First-principles data

Compound	Space group	System	Functional	Result
CdCl₂I₂Rb₂	No. 139	-	PBE+D3(BJ)	enthalpy of formation -1.57 eV atom⁻¹
IrO₈Rh₃	No. 12	neutral vacant O site (site 3 of 3), 24-atom supercell, referenced to the pure elements	MACE-MPA-0 (machine-learned potential)	formation energy 2.79 eV